Calculations on the first transition state in the aqueous cleavage of the Si-O bond of Si(OH)2-O in the ring Si(OH)2O(Si(OH)2O)3 (a cluster model of SiO2) by HF with H3O⁺ (3 further explicit waters, etchant at 1 mol/L, its parts already together, associative path; at this point: Si-F forms and H transfer) with B3LYP-D4/C-PCM yield a Si(central)–O(leaving) bond length of 1.634 Å, an imaginary frequency (absolute value) of 187 cm^-1, an interatomic distance r(Si-F) for the developing bond of 2.143 Å and an angle θ between the incipient bond and the bond to the leaving group (LG) of 85 °.
Calculations on the aqueous Si–O cleavage intermediate of Si(OSiH3)2F-OSiH3 (cluster model for SiO2) with HF as the attacking reagent (3 further explicit waters, etchant at 1 mol/L, associative path; at this point: adduct) with B3LYP-D4/C-PCM yield a Si(central)–O(leaving) bond length of 1.679 Å.
With B3LYP-D4/C-PCM, we obtain for the first transition state for cleavage of the Si–O bond in the SiO2 cluster model Si(OH)3-OSiH3 by HF2⁻ in aqueous solution (2 further explicit waters, etchant at 1 mol/L, associative path; at this point: Si-F forms) a Si(central)–O(leaving) bond length of 1.663 Å, an imaginary frequency (absolute value) of 136 cm^-1, an interatomic distance r(Si-F) for the developing bond of 2.141 Å and an angle θ between the incipient bond and the bond to the leaving group (LG) of 179 °.
Calculations on the first intermediate in the aqueous cleavage of the Si-O bond of Si(OH)-O at a corner of the cage Si4O6, whose other corners bear H (a cluster model of SiO2) by water (3 further explicit waters, in pure water, associative path; at this point: adduct) with B3LYP-D4/C-PCM yield a Si(central)–O(leaving) bond length of 1.690 Å.